When ThCr2Si2-type LuIr$_{2}$Si$_{2}$ is calculated with GGA-PBEsol, the resistivity times mean free path, ρλ (along c) is 11.25 10⁻¹⁶ Ω m².